First-principles data

According to HSE06 + Boltzmann transport with a constant mean free path, YNi<sub>3</sub>Ga<sub>2</sub> (space group P6/mmm, #191) (r2SCAN structure) (remark: not checked against measurements) has a [ρ(B) − ρ(0)]/ρ(0) (orbital, B ⊥ J, mean of three axes, Bλ = 100 T nm) of 3.2 %, a [ρ(B) − ρ(0)]/ρ(0) (orbital, B ⊥ J, mean of three axes, Bλ = 1000 T nm) of 93 %, a relative resistivity change from orbital motion in a longitudinal magnetic field, averaged over three axes at Bℓ = 100 T nm of 1.6 % and a relative resistivity change from orbital motion in a longitudinal magnetic field, averaged over three axes at Bℓ = 1000 T nm of 28 %.
At the HSE06 + Boltzmann transport with a constant mean free path level, Li<sub>2</sub>PdGa (space group F-43m, #216) (r2SCAN structure) (remark: not checked against measurements) shows a [ρ(B) − ρ(0)]/ρ(0) (orbital, B ⊥ J, mean of three axes, Bλ = 100 T nm) of 0.40 %, a [ρ(B) − ρ(0)]/ρ(0) (orbital, B ⊥ J, mean of three axes, Bλ = 1000 T nm) of 17 %, a relative resistivity change from orbital motion in a longitudinal magnetic field, averaged over three axes at Bℓ = 100 T nm of 0.17 % and a relative resistivity change from orbital motion in a longitudinal magnetic field, averaged over three axes at Bℓ = 1000 T nm of 5.9 %.
At the r²SCAN + Boltzmann transport with a constant mean free path level, TiP (space group P6<sub>3</sub>/mmc, #194) (r2SCAN structure) (remark: not checked against measurements) shows a [ρ(B) − ρ(0)]/ρ(0) (orbital, B ⊥ J, mean of three axes, Bλ = 100 T nm) of 2.2 %, a [ρ(B) − ρ(0)]/ρ(0) (orbital, B ⊥ J, mean of three axes, Bλ = 1000 T nm) of 53 %, a relative resistivity change from orbital motion in a longitudinal magnetic field, averaged over three axes at Bℓ = 100 T nm of 1.2 % and a relative resistivity change from orbital motion in a longitudinal magnetic field, averaged over three axes at Bℓ = 1000 T nm of 19 %.
At the LAK + Boltzmann transport with a constant mean free path level, Ba<sub>2</sub>MgIr<sub>4</sub>Ge<sub>4</sub> (space group Cmcm, #63) (r2SCAN structure, axes b < a < c) (remark: not checked against measurements) shows a [ρ(B) − ρ(0)]/ρ(0) (orbital, B ⊥ J, mean of three axes, Bλ = 100 T nm) of 3.5 %, a [ρ(B) − ρ(0)]/ρ(0) (orbital, B ⊥ J, mean of three axes, Bλ = 1000 T nm) of 95 %, a relative resistivity change from orbital motion in a longitudinal magnetic field, averaged over three axes at Bℓ = 100 T nm of 2.2 % and a relative resistivity change from orbital motion in a longitudinal magnetic field, averaged over three axes at Bℓ = 1000 T nm of 39 %.
According to HSE06 + Boltzmann transport with a constant mean free path, ScNiGa<sub>2</sub> (space group Cmcm, #63) (r2SCAN structure, axes a < c < b) (remark: not checked against measurements) has a [ρ(B) − ρ(0)]/ρ(0) (orbital, B ⊥ J, mean of three axes, Bλ = 100 T nm) of 1.2 %, a [ρ(B) − ρ(0)]/ρ(0) (orbital, B ⊥ J, mean of three axes, Bλ = 1000 T nm) of 27 %, a relative resistivity change from orbital motion in a longitudinal magnetic field, averaged over three axes at Bℓ = 100 T nm of 0.38 % and a relative resistivity change from orbital motion in a longitudinal magnetic field, averaged over three axes at Bℓ = 1000 T nm of 9.0 %.
At the LAK + Boltzmann transport with a constant mean free path level, YCu (space group Pm-3m, #221) (r2SCAN structure) (remark: not checked against measurements) shows a [ρ(B) − ρ(0)]/ρ(0) (orbital, B ⊥ J, mean of three axes, Bλ = 100 T nm) of 0.38 %, a [ρ(B) − ρ(0)]/ρ(0) (orbital, B ⊥ J, mean of three axes, Bλ = 1000 T nm) of 16 %, a relative resistivity change from orbital motion in a longitudinal magnetic field, averaged over three axes at Bℓ = 100 T nm of 0.086 % and a relative resistivity change from orbital motion in a longitudinal magnetic field, averaged over three axes at Bℓ = 1000 T nm of 1.9 %.
According to HSE06 + Boltzmann transport with a constant mean free path, LaRuSi<sub>2</sub> (space group P2<sub>1</sub>/m, #11) (r2SCAN structure, axes b < a < c) (remark: not checked against measurements) has a [ρ(B) − ρ(0)]/ρ(0) (orbital, B ⊥ J, mean of three axes, Bλ = 100 T nm) of 1.1 %, a [ρ(B) − ρ(0)]/ρ(0) (orbital, B ⊥ J, mean of three axes, Bλ = 1000 T nm) of 31 %, a relative resistivity change from orbital motion in a longitudinal magnetic field, averaged over three axes at Bℓ = 100 T nm of 0.61 % and a relative resistivity change from orbital motion in a longitudinal magnetic field, averaged over three axes at Bℓ = 1000 T nm of 14 %.
According to PBEsol + Boltzmann transport with a constant mean free path, β-CaGe<sub>2</sub> (r2SCAN structure) (remark: not checked against measurements) has a [ρ(B) − ρ(0)]/ρ(0) (orbital, B ⊥ J, mean of three axes, Bλ = 100 T nm) of 2.0 %, a [ρ(B) − ρ(0)]/ρ(0) (orbital, B ⊥ J, mean of three axes, Bλ = 1000 T nm) of 88 %, a relative resistivity change from orbital motion in a longitudinal magnetic field, averaged over three axes at Bℓ = 100 T nm of 0.70 % and a relative resistivity change from orbital motion in a longitudinal magnetic field, averaged over three axes at Bℓ = 1000 T nm of 18 %.
According to r²SCAN+SOC + Boltzmann transport with a constant mean free path, Zintl phase NaTl (r2SCAN structure) (remark: not checked against measurements; the lattice has imaginary phonons at 295 K in one or more functionals) has a [ρ(B) − ρ(0)]/ρ(0) (orbital, B ⊥ J, mean of three axes, Bλ = 100 T nm) of 3.1 %, a [ρ(B) − ρ(0)]/ρ(0) (orbital, B ⊥ J, mean of three axes, Bλ = 1000 T nm) of 120 %, a relative resistivity change from orbital motion in a longitudinal magnetic field, averaged over three axes at Bℓ = 100 T nm of 1.0 % and a relative resistivity change from orbital motion in a longitudinal magnetic field, averaged over three axes at Bℓ = 1000 T nm of 19 %.
At the PBEsol + Boltzmann transport with a constant mean free path level, Ti<sub>3</sub>AlC (space group Pm-3m, #221) (r2SCAN structure) (remark: not checked against measurements; the lattice has imaginary phonons at 295 K in one or more functionals) shows a [ρ(B) − ρ(0)]/ρ(0) (orbital, B ⊥ J, mean of three axes, Bλ = 100 T nm) of 0.23 %, a [ρ(B) − ρ(0)]/ρ(0) (orbital, B ⊥ J, mean of three axes, Bλ = 1000 T nm) of 15 %, a relative resistivity change from orbital motion in a longitudinal magnetic field, averaged over three axes at Bℓ = 100 T nm of 0.026 % and a relative resistivity change from orbital motion in a longitudinal magnetic field, averaged over three axes at Bℓ = 1000 T nm of 1.0 %.
At the r²SCAN + Boltzmann transport with a constant mean free path level, nickeline (NiAs) (space group P63/mmc) (r2SCAN structure) (remark: not checked against measurements; the lattice has imaginary phonons at 295 K in one or more functionals) shows a [ρ(B) − ρ(0)]/ρ(0) (orbital, B ⊥ J, mean of three axes, Bλ = 100 T nm) of 0.81 %, a [ρ(B) − ρ(0)]/ρ(0) (orbital, B ⊥ J, mean of three axes, Bλ = 1000 T nm) of 25 %, a relative resistivity change from orbital motion in a longitudinal magnetic field, averaged over three axes at Bℓ = 100 T nm of 0.49 % and a relative resistivity change from orbital motion in a longitudinal magnetic field, averaged over three axes at Bℓ = 1000 T nm of 10 %.
According to LAK + Boltzmann transport with a constant mean free path, Cu<sub>2</sub>Al<sub>3</sub> (space group P-3m1, #164) (r2SCAN structure) (remark: not checked against measurements) has a [ρ(B) − ρ(0)]/ρ(0) (orbital, B ⊥ J, mean of three axes, Bλ = 100 T nm) of 0.89 %, a [ρ(B) − ρ(0)]/ρ(0) (orbital, B ⊥ J, mean of three axes, Bλ = 1000 T nm) of 27 %, a relative resistivity change from orbital motion in a longitudinal magnetic field, averaged over three axes at Bℓ = 100 T nm of 0.48 % and a relative resistivity change from orbital motion in a longitudinal magnetic field, averaged over three axes at Bℓ = 1000 T nm of 16 %.
According to HSE06 + Boltzmann transport with a constant mean free path, AuGa (space group Pnma, #62) (r2SCAN structure, axes b < a < c) (remark: not checked against measurements) has a [ρ(B) − ρ(0)]/ρ(0) (orbital, B ⊥ J, mean of three axes, Bλ = 100 T nm) of 1.9 %, a [ρ(B) − ρ(0)]/ρ(0) (orbital, B ⊥ J, mean of three axes, Bλ = 1000 T nm) of 42 %, a relative resistivity change from orbital motion in a longitudinal magnetic field, averaged over three axes at Bℓ = 100 T nm of 0.79 % and a relative resistivity change from orbital motion in a longitudinal magnetic field, averaged over three axes at Bℓ = 1000 T nm of 15 %.
According to HSE06 + Boltzmann transport with a constant mean free path, Zr<sub>2</sub>Au<sub>2</sub>In (space group P4/mbm, #127) (r2SCAN structure) (remark: not checked against measurements) has a [ρ(B) − ρ(0)]/ρ(0) (orbital, B ⊥ J, mean of three axes, Bλ = 100 T nm) of 1.6 %, a [ρ(B) − ρ(0)]/ρ(0) (orbital, B ⊥ J, mean of three axes, Bλ = 1000 T nm) of 41 %, a relative resistivity change from orbital motion in a longitudinal magnetic field, averaged over three axes at Bℓ = 100 T nm of 0.85 % and a relative resistivity change from orbital motion in a longitudinal magnetic field, averaged over three axes at Bℓ = 1000 T nm of 15 %.
At the r²SCAN + Boltzmann transport with a constant mean free path level, LaRu<sub>4</sub>B<sub>4</sub> (space group P4<sub>2</sub>/n, #86) (r2SCAN structure) (remark: not checked against measurements) shows a [ρ(B) − ρ(0)]/ρ(0) (orbital, B ⊥ J, mean of three axes, Bλ = 100 T nm) of 2.3 %, a [ρ(B) − ρ(0)]/ρ(0) (orbital, B ⊥ J, mean of three axes, Bλ = 1000 T nm) of 50 %, a relative resistivity change from orbital motion in a longitudinal magnetic field, averaged over three axes at Bℓ = 100 T nm of 1.0 % and a relative resistivity change from orbital motion in a longitudinal magnetic field, averaged over three axes at Bℓ = 1000 T nm of 17 %.
At the r²SCAN+SOC + Boltzmann transport with a constant mean free path level, SrAl<sub>2</sub>H<sub>2</sub> (space group P-3m1, #164) (r2SCAN structure) (remark: not checked against measurements) shows a [ρ(B) − ρ(0)]/ρ(0) (orbital, B ⊥ J, mean of three axes, Bλ = 100 T nm) of 2.4 %, a [ρ(B) − ρ(0)]/ρ(0) (orbital, B ⊥ J, mean of three axes, Bλ = 1000 T nm) of 150 %, a relative resistivity change from orbital motion in a longitudinal magnetic field, averaged over three axes at Bℓ = 100 T nm of 0.74 % and a relative resistivity change from orbital motion in a longitudinal magnetic field, averaged over three axes at Bℓ = 1000 T nm of 24 %.
According to r²SCAN + Boltzmann transport with a constant mean free path, YAuAl (space group Pnma, #62) (r2SCAN structure, axes b < a < c) (remark: not checked against measurements) has a [ρ(B) − ρ(0)]/ρ(0) (orbital, B ⊥ J, mean of three axes, Bλ = 100 T nm) of 2.3 %, a [ρ(B) − ρ(0)]/ρ(0) (orbital, B ⊥ J, mean of three axes, Bλ = 1000 T nm) of 51 %, a relative resistivity change from orbital motion in a longitudinal magnetic field, averaged over three axes at Bℓ = 100 T nm of 1.3 % and a relative resistivity change from orbital motion in a longitudinal magnetic field, averaged over three axes at Bℓ = 1000 T nm of 24 %.
According to LAK + Boltzmann transport with a constant mean free path, Cr<sub>5</sub>B<sub>3</sub> (space group I4/mcm, #140) (r2SCAN structure) (remark: not checked against measurements) has a [ρ(B) − ρ(0)]/ρ(0) (orbital, B ⊥ J, mean of three axes, Bλ = 100 T nm) of 4.2 %, a [ρ(B) − ρ(0)]/ρ(0) (orbital, B ⊥ J, mean of three axes, Bλ = 1000 T nm) of 67 %, a relative resistivity change from orbital motion in a longitudinal magnetic field, averaged over three axes at Bℓ = 100 T nm of 2.1 % and a relative resistivity change from orbital motion in a longitudinal magnetic field, averaged over three axes at Bℓ = 1000 T nm of 26 %.
According to HSE06 + Boltzmann transport with a constant mean free path, PdHg (space group P2<sub>1</sub>3, #198) (r2SCAN structure) (remark: not checked against measurements) has a [ρ(B) − ρ(0)]/ρ(0) (orbital, B ⊥ J, mean of three axes, Bλ = 100 T nm) of 2.6 %, a [ρ(B) − ρ(0)]/ρ(0) (orbital, B ⊥ J, mean of three axes, Bλ = 1000 T nm) of 63 %, a relative resistivity change from orbital motion in a longitudinal magnetic field, averaged over three axes at Bℓ = 100 T nm of 2.0 % and a relative resistivity change from orbital motion in a longitudinal magnetic field, averaged over three axes at Bℓ = 1000 T nm of 42 %.
At the LAK + Boltzmann transport with a constant mean free path level, B11 ZrAg (space group P4/nmm) (r2SCAN structure) (remark: not checked against measurements) shows a [ρ(B) − ρ(0)]/ρ(0) (orbital, B ⊥ J, mean of three axes, Bλ = 100 T nm) of 0.38 %, a [ρ(B) − ρ(0)]/ρ(0) (orbital, B ⊥ J, mean of three axes, Bλ = 1000 T nm) of 20 %, a relative resistivity change from orbital motion in a longitudinal magnetic field, averaged over three axes at Bℓ = 100 T nm of 0.24 % and a relative resistivity change from orbital motion in a longitudinal magnetic field, averaged over three axes at Bℓ = 1000 T nm of 10 %.
According to PBEsol + Boltzmann transport with a constant mean free path, IrTe2 (space group P-3m1) (r2SCAN structure) (remark: not checked against measurements; without dispersion, so weakly bound layers or chains may lie too far apart) has a [ρ(B) − ρ(0)]/ρ(0) (orbital, B ⊥ J, mean of three axes, Bλ = 100 T nm) of 0.72 %, a [ρ(B) − ρ(0)]/ρ(0) (orbital, B ⊥ J, mean of three axes, Bλ = 1000 T nm) of 25 %, a relative resistivity change from orbital motion in a longitudinal magnetic field, averaged over three axes at Bℓ = 100 T nm of 0.61 % and a relative resistivity change from orbital motion in a longitudinal magnetic field, averaged over three axes at Bℓ = 1000 T nm of 27 %.
At the LAK + Boltzmann transport with a constant mean free path level, YAl (space group Pm-3m) (r2SCAN structure) (remark: not checked against measurements) shows a [ρ(B) − ρ(0)]/ρ(0) (orbital, B ⊥ J, mean of three axes, Bλ = 100 T nm) of 0.54 %, a [ρ(B) − ρ(0)]/ρ(0) (orbital, B ⊥ J, mean of three axes, Bλ = 1000 T nm) of 37 %, a relative resistivity change from orbital motion in a longitudinal magnetic field, averaged over three axes at Bℓ = 100 T nm of 0.036 % and a relative resistivity change from orbital motion in a longitudinal magnetic field, averaged over three axes at Bℓ = 1000 T nm of 0.39 %.
At the PBEsol + Boltzmann transport with a constant mean free path level, SrIn (space group Fdd2, #43) (r2SCAN structure, axes c < a < b) (remark: not checked against measurements) shows a [ρ(B) − ρ(0)]/ρ(0) (orbital, B ⊥ J, mean of three axes, Bλ = 100 T nm) of 4.8 %, a [ρ(B) − ρ(0)]/ρ(0) (orbital, B ⊥ J, mean of three axes, Bλ = 1000 T nm) of 130 %, a relative resistivity change from orbital motion in a longitudinal magnetic field, averaged over three axes at Bℓ = 100 T nm of 1.3 % and a relative resistivity change from orbital motion in a longitudinal magnetic field, averaged over three axes at Bℓ = 1000 T nm of 21 %.
According to HSE06 + Boltzmann transport with a constant mean free path, Cs (space group Fm-3m, #225) (r2SCAN structure) (remark: not checked against measurements) has a [ρ(B) − ρ(0)]/ρ(0) (orbital, B ⊥ J, mean of three axes, Bλ = 100 T nm) of 0.039 %, a [ρ(B) − ρ(0)]/ρ(0) (orbital, B ⊥ J, mean of three axes, Bλ = 1000 T nm) of 1.1 %, a relative resistivity change from orbital motion in a longitudinal magnetic field, averaged over three axes at Bℓ = 100 T nm of 0.050 % and a relative resistivity change from orbital motion in a longitudinal magnetic field, averaged over three axes at Bℓ = 1000 T nm of 1.3 %.
At the LAK + Boltzmann transport with a constant mean free path level, Sr<sub>2</sub>Pd (space group Pnma, #62) (r2SCAN structure, axes b < a < c) (remark: not checked against measurements) shows a [ρ(B) − ρ(0)]/ρ(0) (orbital, B ⊥ J, mean of three axes, Bλ = 100 T nm) of 2.9 %, a [ρ(B) − ρ(0)]/ρ(0) (orbital, B ⊥ J, mean of three axes, Bλ = 1000 T nm) of 110 %, a relative resistivity change from orbital motion in a longitudinal magnetic field, averaged over three axes at Bℓ = 100 T nm of 0.72 % and a relative resistivity change from orbital motion in a longitudinal magnetic field, averaged over three axes at Bℓ = 1000 T nm of 11 %.
According to PBEsol + Boltzmann transport with a constant mean free path, rock-salt YSb (r2SCAN structure) (remark: not checked against measurements; without dispersion, so weakly bound layers or chains may lie too far apart) has a [ρ(B) − ρ(0)]/ρ(0) (orbital, B ⊥ J, mean of three axes, Bλ = 100 T nm) of 1.4 %, a [ρ(B) − ρ(0)]/ρ(0) (orbital, B ⊥ J, mean of three axes, Bλ = 1000 T nm) of 78 %, a relative resistivity change from orbital motion in a longitudinal magnetic field, averaged over three axes at Bℓ = 100 T nm of 0.11 % and a relative resistivity change from orbital motion in a longitudinal magnetic field, averaged over three axes at Bℓ = 1000 T nm of 2.0 %.
At the LAK + Boltzmann transport with a constant mean free path level, HfPtAl (space group P-62m) (r2SCAN structure) (remark: not checked against measurements) shows a [ρ(B) − ρ(0)]/ρ(0) (orbital, B ⊥ J, mean of three axes, Bλ = 100 T nm) of 0.87 %, a [ρ(B) − ρ(0)]/ρ(0) (orbital, B ⊥ J, mean of three axes, Bλ = 1000 T nm) of 27 %, a relative resistivity change from orbital motion in a longitudinal magnetic field, averaged over three axes at Bℓ = 100 T nm of 0.41 % and a relative resistivity change from orbital motion in a longitudinal magnetic field, averaged over three axes at Bℓ = 1000 T nm of 10 %.
At the r²SCAN + Boltzmann transport with a constant mean free path level, YNiC<sub>2</sub> (space group Amm2, #38) (r2SCAN structure, axes a < b < c) (remark: not checked against measurements; the lattice has imaginary phonons at 295 K in one or more functionals) shows a [ρ(B) − ρ(0)]/ρ(0) (orbital, B ⊥ J, mean of three axes, Bλ = 100 T nm) of 0.48 %, a [ρ(B) − ρ(0)]/ρ(0) (orbital, B ⊥ J, mean of three axes, Bλ = 1000 T nm) of 22 %, a relative resistivity change from orbital motion in a longitudinal magnetic field, averaged over three axes at Bℓ = 100 T nm of 0.19 % and a relative resistivity change from orbital motion in a longitudinal magnetic field, averaged over three axes at Bℓ = 1000 T nm of 11 %.
At the HSE06 + Boltzmann transport with a constant mean free path level, TaN (space group P-62m, #189) (r2SCAN structure) (remark: not checked against measurements) shows a [ρ(B) − ρ(0)]/ρ(0) (orbital, B ⊥ J, mean of three axes, Bλ = 100 T nm) of 0.33 %, a [ρ(B) − ρ(0)]/ρ(0) (orbital, B ⊥ J, mean of three axes, Bλ = 1000 T nm) of 23 %, a relative resistivity change from orbital motion in a longitudinal magnetic field, averaged over three axes at Bℓ = 100 T nm of 0.025 % and a relative resistivity change from orbital motion in a longitudinal magnetic field, averaged over three axes at Bℓ = 1000 T nm of 1.1 %.
According to PBEsol + Boltzmann transport with a constant mean free path, CuBe (space group Pm-3m) (r2SCAN structure) (remark: not checked against measurements) has a [ρ(B) − ρ(0)]/ρ(0) (orbital, B ⊥ J, mean of three axes, Bλ = 100 T nm) of 0.25 %, a [ρ(B) − ρ(0)]/ρ(0) (orbital, B ⊥ J, mean of three axes, Bλ = 1000 T nm) of 9.5 %, a relative resistivity change from orbital motion in a longitudinal magnetic field, averaged over three axes at Bℓ = 100 T nm of 0.088 % and a relative resistivity change from orbital motion in a longitudinal magnetic field, averaged over three axes at Bℓ = 1000 T nm of 4.9 %.
At the PBEsol + Boltzmann transport with a constant mean free path level, Ta<sub>4</sub>N<sub>5</sub> (space group I4/m, #87) (r2SCAN structure) (remark: not checked against measurements) shows a [ρ(B) − ρ(0)]/ρ(0) (orbital, B ⊥ J, mean of three axes, Bλ = 100 T nm) of 0.72 %, a [ρ(B) − ρ(0)]/ρ(0) (orbital, B ⊥ J, mean of three axes, Bλ = 1000 T nm) of 27 %, a relative resistivity change from orbital motion in a longitudinal magnetic field, averaged over three axes at Bℓ = 100 T nm of 0.15 % and a relative resistivity change from orbital motion in a longitudinal magnetic field, averaged over three axes at Bℓ = 1000 T nm of 4.5 %.
At the HSE06 + Boltzmann transport with a constant mean free path level, Li<sub>2</sub>PdSb (space group F-43m, #216) (r2SCAN structure) (remark: not checked against measurements) shows a [ρ(B) − ρ(0)]/ρ(0) (orbital, B ⊥ J, mean of three axes, Bλ = 100 T nm) of 0.51 %, a [ρ(B) − ρ(0)]/ρ(0) (orbital, B ⊥ J, mean of three axes, Bλ = 1000 T nm) of 18 %, a relative resistivity change from orbital motion in a longitudinal magnetic field, averaged over three axes at Bℓ = 100 T nm of 0.45 % and a relative resistivity change from orbital motion in a longitudinal magnetic field, averaged over three axes at Bℓ = 1000 T nm of 16 %.